ordered Ge0.25Si0.75 [R3m], (0001)-plane biaxial strain: +1.2% by DFT (PBEsol) => a 3.935 angstrom, c lattice constant 18.94 angstrom, density ρ 3.078 g/cc, ⟨d_NN⟩ 2.377 angstrom, shortest bond length from Si to its first coordination sphere 2.353 angstrom, longest Si bond length in the first coordination shell 2.412 angstrom
VNb5C6 [R32], at a pressure of 3 GPa by r2SCAN meta-GGA => a 5.228 angstrom, c lattice constant 16.93 angstrom, density ρ 7.304 g/cc, ⟨d_NN⟩ 2.202 angstrom, average of the 6 shortest interatomic distances from the V site 2.198 angstrom